- 4H-silicon carbide, F atom occupying a C lattice site adjacent to a vacant C site (F_C–Va_C), kk configuration on C sites, total magnetic moment 0 μ_B for q = +1 and 1 μ_B for q = 0, metastable configuration for q = +1: r2SCAN mass-weighted displacement ΔQ between the charge states (+1/0) 3.20 amu^½ Å, largest displacement of an atom between the charge states (+1/0) 0.63 Å